Calculated properties

Q: What does r2SCAN+rVV10 give for Ge3 K2 Ru3 [#187]?
A: The theoretical density is 5.26 g/cm^3, the energy relative to competing phases is 115 meV per atom, the cohesive energy is 4.36 eV/atom and the total DOS at the Fermi energy is 0.46 per eV per atom.

Q: What does r2SCAN+rVV10 give for Pb2ZrSn4F16 [C2/c]?
A: The theoretical density is 5.83 g/cm^3, the energy relative to competing phases is 11 meV per atom and the cohesive energy is 4.59 eV/atom.

Task: estimate the DFT (r2SCAN) result for ZnNi(CN)4 [P42/mcm].
Answer: theoretical density 2.13 g/cm^3, energy relative to competing phases 239 meV per atom and cohesive energy 5.41 eV/atom

Task: estimate the DFT (r2SCAN) result for TiMoC2 [R-3m].
Answer: theoretical density 6.85 g/cm^3, energy relative to competing phases 109 meV per atom, cohesive energy 6.91 eV/atom and total DOS at the Fermi energy 0.31 per eV per atom

Task: estimate the r2SCAN+rVV10 result for ThSe2Cl2 [P-1].
Answer: theoretical density 5.06 g/cm^3 and cohesive energy 4.76 eV/atom

Task: estimate the DFT (r2SCAN) result for Al1 Au1 Sr1 [#62].
Answer: theoretical density 7.31 g/cm^3, energy relative to competing phases 26 meV per atom, cohesive energy 3.59 eV/atom and total DOS at the Fermi energy 0.35 per eV per atom

Task: estimate the r2SCAN+rVV10 result for Li1 S2 Sb1 [#15].
Answer: theoretical density 3.81 g/cm^3, energy relative to competing phases 10 meV per atom and cohesive energy 3.43 eV/atom

Task: estimate the DFT (r2SCAN) result for Os1 V2 [#164].
Answer: theoretical density 12.12 g/cm^3, cohesive energy 6.25 eV/atom and total DOS at the Fermi energy 0.49 per eV per atom

Q: What does r2SCAN+rVV10 give for sodium tetrathiovanadate (Na3VS4) [#114]?
A: The theoretical density is 2.41 g/cm^3, the energy relative to competing phases is 19 meV per atom and the cohesive energy is 3.80 eV/atom.

Q: What does DFT (r2SCAN) give for plumbous oxide (PbO) [#198]?
A: The theoretical density is 9.37 g/cm^3 and the energy relative to competing phases is 59 meV per atom.
Measurements on PbO (phase not stated) find a density of 9.21 g/cm³.

Task: estimate the DFT (r2SCAN) result for SrPdSi3 [I4mm].
Answer: theoretical density 4.97 g/cm^3, energy relative to competing phases 9 meV per atom, cohesive energy 4.51 eV/atom and total DOS at the Fermi energy 0.31 per eV per atom

Q: What does DFT (r2SCAN) give for Au2 Cd1 Nb5 [#123]?
A: The theoretical density is 11.04 g/cm^3, the energy relative to competing phases is 42 meV per atom, the cohesive energy is 5.11 eV/atom and the total DOS at the Fermi energy is 0.83 per eV per atom.

Task: estimate the DFT (r2SCAN) result for In2 Sn17 [#5].
Answer: theoretical density 5.35 g/cm^3 and energy relative to competing phases 65 meV per atom

Task: estimate the DFT (r2SCAN) result for Co1 Rh2 Sn1 [#139].
Answer: theoretical density 10.83 g/cm^3, energy relative to competing phases 15 meV per atom, cohesive energy 4.98 eV/atom and total DOS at the Fermi energy 0.35 per eV per atom

Task: estimate the DFT (r2SCAN) result for Ti2AlB2 [P-6m2].
Answer: theoretical density 3.99 g/cm^3, energy relative to competing phases 17 meV per atom, cohesive energy 5.90 eV/atom and total DOS at the Fermi energy 0.30 per eV per atom

Q: What does DFT (PBEsol) give for B1 C2 Mo1 Ta2 [#63]?
A: The theoretical density is 12.72 g/cm^3 and the total DOS at the Fermi energy is 0.30 per eV per atom.